First-principles data

Calculations on Na(C2H5O2N)(NO3) in Cc with r²SCAN yield a dimensionless Fröhlich coupling strength for electrons of 13.6, a Frohlich coupling strength for holes of 13.2 and an average longitudinal optical (LO) phonon energy of 35 meV.